Calculated properties

Compound	Space group	Case	Method	Remark	Result
gaseous CoOCl2	-	name: dichlorooxocobalt	r²SCAN-D4//ωB97X-D3(BJ)	not checked against measurements; this method's vertical and adiabatic electronic energies are in an impossible order, so at least one is poor	vertical ionization energy 11.20 eV; adiabatic ionization energy (the cation is rearranged) 11.30 eV
BiSbTe₃	P2/m	zinc replacing bismuth, chemically ordered alloy	DD-RSH-CAM	this method missed its lab check	highest stable charge 0.00 e; lowest stable charge -1 e
amorphous In-Ga-Zn oxide (In:Ga:Zn = 3:1:2)	-	O atom (bonded to 1 In, 1 Ga and 1 Zn; 3.88 Å from the defect) at interstitial H (charge -1; as H on metal; nearest metals In at 1.9 Å, In at 2.0 Å, Zn at 2.3 Å, Zn at 2.8 Å and In at 3.2 Å)	LAK on r²SCAN geometries	such values missed their lab check; a learned potential made the glass; usually not the lowest form at this charge	quadrupole coupling C_Q of ¹⁷O 3.94 MHz
Mo	Im-3m	ordered alloy with Pb on 1 of 16 Mo sites, neutral Mo15Pb cell of symmetry Pm-3m	DFT-r2SCAN	-	mean lattice constant a (of the host's cell) 3.179 Å
alpha-quartz SiO2	P3221	B on Si's site next to Ga on Si's site, in its lowest form at each charge	DD-r²SCAN	the pair may not be bound; not checked against measurements	lowest principal value of the elastic dipole (positive if it expands the crystal) (charge -2, Fermi level at the valence band top) -4.0 eV; middle principal value of the elastic dipole (positive if it expands the crystal) (charge -2, Fermi level at the valence band top) -2.7 eV; highest principal value of the elastic dipole (positive if it expands the crystal) (charge -2, Fermi level at the valence band top) 2.5 eV
wurtzite CdS	-	manganese replacing cadmium, μi = μi(pure element) for every species	r²SCAN+rVV10 with HSE06 band edges	not checked against measurements	formation energy with Fermi level in mid gap -0.66 eV; most stable charge with Fermi level in mid gap 0.00 e
tetragonal GeO₂	-	copper replacing germanium, charge +1, spin 2, about C2v symmetry, nucleus: O with 1 Cu at 1.98 Å and 2 Ge at 1.98 to 2.04 Å, 1.98 Å from the atom with the most spin, mean of 2 alike	PBEsol on HSE06 geometries	not a gapped ground state in this method	isotropic ¹⁷O hyperfine coupling a -15.2 MHz; axial ¹⁷O hyperfine coupling b (A∥ = a + 2b) -11.8 MHz; quadrupole coupling eQVzz/h of ¹⁷O -0.48 MHz; net spin on the atom (in its Voronoi cell) 0.594 electrons
Ni₃Si	Pm3̄m	Cu3Au-type (L1_2), tensile loading in the [100] direction, zero transverse and shear stresses	DFT-r2SCAN	run without spin, though a magnetic state lies lower at the highest stress; past the first instability in r2SCAN	volume change (at 20% tensile strain) 10.6 %; volume change (at 22.5% tensile strain) 12.1 %; volume change (at 25% tensile strain) 13.9 %; volume change (at 27.5% tensile strain) 15.3 %; volume change (at 30% tensile strain) 17.0 %; volume change (at 32.5% tensile strain) 18.6 %
bixbyite Y₂O₃	-	native oxygen interstitial paired with an interstitial hydrogen atom, charge 0, spin 1/2, about C1 symmetry, nucleus: O with 1 O at 2.23 Å and 4 Y at 2.25 to 2.47 Å, part of the defect and with the most spin	r²SCAN on HSE06 geometries	this charge is never the stable one; in a test radical the isotropic part was over 25% off the all-electron value	isotropic ¹⁷O hyperfine coupling a -83.6 MHz; axial ¹⁷O hyperfine coupling b (A∥ = a + 2b) -90.0 MHz
zinc-blende GaAs	-	gold replacing gallium, charge state 0, 2 unpaired spins, defect concentration 1e20 cm⁻³	r²SCAN + T-matrix and Boltzmann transport	this method missed its lab check; leaves out scattering by the defect's spin or reorientation; rough, as its electronic state depends on the k-points; sensitive to a small gap between the defect's levels	lattice thermal conductivity at 300 K (free paths limited by boundaries to 20 nm) 5.13 W/(m K); lattice thermal conductivity at 300 K (free paths limited by boundaries to 100 nm) 8.84 W/(m K); lattice thermal conductivity at 300 K (free paths limited by boundaries to 1000 nm) 12.5 W/(m K)
wurtzite ZnO	-	sodium replacing zinc paired with silver replacing zinc, charge 0, spin 1, about Cs symmetry, nucleus: Zn with 4 O at 1.95 to 2.01 Å, 3.25 Å from the atom with the most spin, mean of 2 alike	DD-PBE0 on HSE06 geometries	-	quadrupole coupling eQVzz/h of ⁶⁷Zn 11.9 MHz; net spin on the atom (in its Voronoi cell) 0.006 electrons
C_O substitutional defect near the amorphous SiO₂–amorphous InGaZnO₄ interface, model 2	-	in the amorphous SiO₂, 1.7 Å away from interface 1	HISS	one site in one model; shallow levels aren't counted; includes a wider rearrangement of the stack; a more oxidized form may be more stable	stable charge with the Fermi level at the VBM of amorphous InGaZnO4 4 e